Computed values

Crystal & Space group & System & Functional & Remark & Result \\
\hline
bare GaP (110) surface & - & reaction In(CH3)3(g) → In(CH3)2* + CH3* (dissociative adsorption; In(CH3)2 goes to the P atom and CH3 to the Ga atom) at two bonded surface atoms (bare Ga and bare P), cell area 1.25 nm² & rev-vdW-DF2//r²SCAN+rVV10 & not checked against measurements & reaction energy relative to the separated reactants -1.60 eV \\
hexagonal silicon (Si) & P6$_{3}$/mmc & hexagonal-diamond structure, in tension along [0001], other stresses relaxed & DFT-r2SCAN & - & spacing of the Si-Si neighbours stretched most by the load at 0% strain in tension 2.369 Å; spacing of the Si-Si neighbours stretched most by the load at 1% strain in tension 2.385 Å; spacing of the Si-Si neighbours stretched most by the load at 2.5% strain in tension 2.410 Å; spacing of the Si-Si neighbours stretched most by the load at 5% strain in tension 2.455 Å; spacing of the Si-Si neighbours stretched most by the load at 7.5% strain in tension 2.507 Å; spacing of the Si-Si neighbours stretched most by the load at 10% strain in tension 2.564 Å \\
bare m-HfO$_{2}$(001) surface & - & C atom (bonded to 3 H and C; one of 2 alike) of intact adsorbed AlMe2(OiPr), adsorption density 0.95 nm⁻² & r²SCAN on r²SCAN+rVV10 geometries & the surface is metastable, as it has a lower form; at best metastable, as a reacted form is lower; a bond of the surface opens & ground-state Bader charge of C -0.01 e; Bader charge of C with the core hole (hole charge included) -1.11 e; ΔN$_{Bader}$ of the adsorbate (core-hole state minus ground state, overestimates charge transfer) 0.11; range of initial-state C 1s core-level shifts among like atoms (max − min) 0.20 eV \\
monoclinic gallium oxide & - & point defect C$_{\mathrm{i}}$, charge +1, spin 1/2, about C1 symmetry, nucleus: O with 1 C at 1.34 Å and 2 Ga at 1.93 to 2.05 Å, 1.34 Å from the atom with the most spin & DFT-HSE06 & this charge is never the stable one & ¹⁷O A-tensor eigenvalue of smallest magnitude 7.91 MHz; principal component of A(¹⁷O) with the second-largest magnitude 9.59 MHz; largest-magnitude principal value of the ¹⁷O hyperfine tensor -34.1 MHz; A$_{iso}$^core(¹⁷O) 9.29 MHz \\
protolysis reaction MoCl$_{5}$(g) + CH$_{3}$C(O)OH(g) → Mo(CH$_{3}$C(O)O)Cl$_{4}$(g) + HCl(g) & - & - & r²SCAN-D4//ωB97X-D3(BJ) (ωB97X-V for some structures) & the same calculation in ωB97M-V missed its lab check on transition metals' reaction enthalpies & ΔH of reaction at 298 K -34.8 kJ mol⁻¹ \\
4H-SiC(0001), with one H on each top Si atom & - & etch step (*C)3Si• + C2F6(g) → (*C)3SiF + CF3(CF2)(g) (the dangling bond taking F from C2F6), 0.98 nm² cell & r²SCAN+rVV10 & on the hexagonally stacked one of this polytype's two terraces & top of the slab's occupied states relative to vacuum at the end of the step, with any evolved gas removed -6.31 eV; slab LUMO energy vs. vacuum after reaction, with any gas-phase product removed -3.49 eV; Δμ$_{⊥}$ per cell (outward positive, post-step minus pre-step surface, any gas product gone) -0.10 e Å \\
gas-phase ligand exchange Ni(acac)2 + SiH3N(CH3)2 → Ni(N(CH3)2)(acac) + SiH3OC(CH3)(CHC(CH3)(O)) & - & acac: acetylacetonate & ωB97X-D3(BJ) & - & length of the silicon–nitrogen bond that reacts in the second reactant 1.72 Å; BO_Mayer(Si–N) of the reacting bond in reactant 2 1.11; silicon partial charge in reactant 2 (Hirshfeld scheme) 0.34 e \\
amorphous In-Ga-Zn-O (In:Ga:Zn = 2:1:3) & - & O atom (neighbours Ga at 1.90 Å (which has 5 O), Zn at 1.99 Å (4 O), Zn at 2.03 Å (4 O), In at 2.61 Å (6 O)), sample 1, generated by quenching, no defect introduced, smeared by 1 eV, energy axis anchored to the peak position measured for ZnO & r²SCAN with a full core hole & such values missed their lab check; a learned potential made the glass & O K-edge onset energy (σ = 0.25 Mb) 532.10 eV; absorption-weighted mean photon energy ⟨E⟩ at the O K edge from 528 to 548 eV 538.32 eV; position of the 1st of 3 absorption peaks at the O K edge 534.5 eV; O K-edge XAS peak position (peak 2 of 3) 537.3 eV; O K-edge absorption peak energy (3rd of 3 peaks) 545.2 eV \\
amorphous In-Ga-Zn-O (In:Ga:Zn = 1:3:6) & - & Zn atom (bonded to 4 O; 3.22 Å from the defect) at an O vacancy holding two H (charge +2; as one H on metal and a hydroxyl; the missing O was bonded to 2 Ga and 1 Zn; nearest metals Ga at 1.8 Å, Ga at 1.9 Å, Zn at 2.6 Å, Zn at 3.2 Å and Ga at 3.4 Å) & DFT-r2SCAN & such values missed their lab check; a learned potential made the glass & ⁶⁷Zn quadrupolar coupling constant C_Q -27.3 MHz; η$_{Q}$ 0.87 \\
gas-phase insertion Ni(tmeda)Cl2 + SiF2 → Ni(SiClF2)(tmeda)Cl & - & tmeda: tetramethylethylenediamine & PW6B95-D3(BJ)//ωB97X-D3(BJ) & the same calculation in ωB97M-V missed its lab check on activation energies; spin-contaminated & enthalpic barrier at 298 K from infinitely separated reactants along the singlet reaction path 9.7 kJ mol⁻¹ \\
single manganese adatom supported on monolayer HfSe$_{2}$ in the 1T phase & - & - & transition-state theory on PBEsol with r²SCAN+rVV10's prefactor & the same calculation in r2SCAN+rVV10 missed its lab check on barriers; a closer site of lower spin may have been missed & jump rate per path along the easiest diffusion direction at 25 °C 0.30 s⁻¹; jump rate per path along the easiest diffusion direction at 100 °C 130 s⁻¹; jump rate per path along the easiest diffusion direction at 250 °C 130000 s⁻¹; jump rate per path along the easiest diffusion direction at 400 °C 5.9e+06 s⁻¹ \\
homogeneous gas reaction in which TaF$_{5}$ and Ga(CH$_{3}$)$_{3}$ swap ligands to yield Ta(CH$_{3}$)F$_{4}$ and Ga(CH$_{3}$)$_{2}$F & - & - & collision-limit rate theory on PW6B95-D3(BJ)//ωB97X-D3(BJ) & not checked against measurements; no saddle was found, and the real rate may be far lower & log10 rate constant (upper bound, cm3 molecule-1 s-1, 100 °C, high-P limit) -12.7; log10 rate constant (upper bound, cm3 molecule-1 s-1, 200 °C, high-P limit) -11.8; log10 rate constant (upper bound, cm3 molecule-1 s-1, 300 °C, high-P limit) -11.2; log10 rate constant (upper bound, cm3 molecule-1 s-1, 400 °C, high-P limit) -10.7 \\